## junction between KTaxNb1−xO3 (x = 0.25) and LaGaO3, (001) orientation, at the in-plane lattice constant of K0.5Ag0.5NbO3
a dielectric-dependent hybrid+SOC results
valence-band edge of KTa0.25Nb0.75O3 above that of LaGaO3: 0.094 eV
calculated bandgap of KTa0.25Nb0.75O3: 3.055 eV
calculated bandgap of LaGaO3: 5.556 eV

## Pm-3m PrMg(100) on P4mm BaTiO3(100)
r2SCAN+rVV10 results
shortest distance across the interface: 2.53 Å
interface dipole barrier: -1.68 eV

## orthorhombic CaSnO3(001) on a cubic AlAs(110) substrate
r2SCAN+rVV10 with HSE06 band edges results
valence-band edge of CaSnO3 above that of AlAs: -2.95 eV
conduction-band edge of CaSnO3 above that of AlAs: -0.72 eV

## cubic BaZrO3(110) on a cubic Gd3Ga5O12(110) substrate
r2SCAN+rVV10 with HSE06 band edges results
remark: 4f levels left out
valence-band edge of BaZrO3 above that of Gd3Ga5O12: 0.35 eV
conduction-band edge of BaZrO3 above that of Gd3Ga5O12: -0.17 eV

## cubic Ni(111)/orthorhombic GeS(100) stack
r2SCAN+rVV10 results
remark: this method failed a lab check: work of separation
ideal work of separation: 1.61 J/m²

## amorphous Ca0.6Si0.4O1.4 in contact with GaN
r2SCAN meta-GGA results
remark: a learned potential made the glass
gate dielectric density: 2.735 g/cm^3
optical permittivity of the dielectric: 2.666

## orthorhombic TiB(001)/cubic ThNiSn(110) stack
r2SCAN+rVV10 results
shortest distance across the interface: 2.13 Å
interface dipole barrier: 0.23 eV

## cubic MgAu(110)/monoclinic Y2GeO5(20-1) stack
r2SCAN+rVV10 results
shortest distance across the interface: 2.00 Å
interface dipole barrier: 0.97 eV